LiGdRh4B4 (space group F222) was studied in r2SCAN meta-GGA, where its net magnetic moment equals 0.00 μB/atom.
Within r2SCAN meta-GGA, Sr5CaPb3 (space group P4/nmm) is found to have a net magnetic moment of 0.00 μB/atom.